{"compound": "Mg2Cd2Se3Te", "space_group": "Pm, no. 6", "method": "PBEsol", "reciprocal of the direction-averaged inverse hole effective mass [m₀]": 0.296, "Hill shear modulus [GPa]": 13.93, "E_VRH [GPa]": 37.92, "VRH Poisson's ratio": 0.361, "longitudinal sound speed in the polycrystalline material [km s⁻¹]": 3.724}
{"compound": "Li2BaAsP", "space_group": "I4mm, no. 107", "method": "revTPSS", "remark": "doubtful: the gap is so narrow that the bands may be inverted", "reciprocal of the direction-averaged inverse hole effective mass [m₀]": 0.430}
{"compound": "LiKAl2S4", "space_group": "I-4", "method": "PBEsol", "remark": "doubtful", "reciprocal of the direction-averaged inverse hole effective mass [m₀]": 2.588}
{"compound": "chalcopyrite ZnSiSb2", "method": "rev-vdW-DF2", "reciprocal of the direction-averaged inverse hole effective mass [m₀]": 0.056, "Hill shear modulus [GPa]": 29.15, "E_VRH [GPa]": 73.08, "c11 [GPa]": 76.83, "c12 [GPa]": 35.78, "c13 [GPa]": 35.99}
{"compound": "Ga2SeTe2", "space_group": "Cc", "method": "LDA", "reciprocal of the direction-averaged inverse hole effective mass [m₀]": 0.341}
{"compound": "Cu2InBTe4", "space_group": "I-4, no. 82", "method": "PBEsol", "reciprocal of the direction-averaged inverse hole effective mass [m₀]": 0.154, "Hill shear modulus [GPa]": 27.62, "E_VRH [GPa]": 72.16, "c11 [GPa]": 86.83, "c12 [GPa]": 47.86, "c13 [GPa]": 50.59}
{"compound": "HfSiC2", "space_group": "R3m, no. 160", "method": "LAK", "remark": "doubtful", "reciprocal of the direction-averaged inverse hole effective mass [m₀]": 1.129}
{"compound": "BaSr2Cd2O5", "space_group": "C2/m, no. 12", "method": "PBEsol+D3", "remark": "doubtful", "reciprocal of the direction-averaged inverse hole effective mass [m₀]": 1.443}
{"compound": "Al4S4TeSe", "space_group": "Cm, no. 8", "method": "r2SCAN", "reciprocal of the direction-averaged inverse hole effective mass [m₀]": 0.397}
{"compound": "K2LiSb", "space_group": "F-43m, no. 216", "method": "optB88-vdW", "reciprocal of the direction-averaged inverse hole effective mass [m₀]": 0.391}
{"compound": "ScBiO2I2", "space_group": "P4mm, no. 99", "method": "HSE06+D3(BJ)", "remark": "doubtful", "reciprocal of the direction-averaged inverse hole effective mass [m₀]": 0.511}
{"compound": "W2Mo2SeS7", "space_group": "P1", "method": "r2SCAN+D3(BJ)", "reciprocal of the direction-averaged inverse hole effective mass [m₀]": 0.723, "maximum zone-centre vibrational frequency of the computational cell [1/cm]": 452.5, "ΔE_mix vs. Cm WMoSe4 and Cm WMoS4 [meV atom⁻¹]": 1.671}
{"compound": "Ti2Pt2AlSb", "space_group": "I-42d, no. 122", "method": "LDA", "remark": "doubtful", "reciprocal of the direction-averaged inverse hole effective mass [m₀]": 1.248}
{"compound": "InGa2Al3As4BiSb", "space_group": "Cm, no. 8", "method": "r2SCAN", "remark": "doubtful: the gap is so narrow that the bands may be inverted", "reciprocal of the direction-averaged inverse hole effective mass [m₀]": 0.133}
{"compound": "BaSrTe2", "space_group": "R3m", "method": "PBEsol+D3(BJ)", "reciprocal of the direction-averaged inverse hole effective mass [m₀]": 0.311, "Hill shear modulus [GPa]": 18.45, "E_VRH [GPa]": 47.88, "c11 [GPa]": 55.74, "c12 [GPa]": 30.80}
{"compound": "Li2LuYSe4", "space_group": "P2/m", "method": "r2SCAN+D3(BJ)", "reciprocal of the direction-averaged inverse hole effective mass [m₀]": 0.708}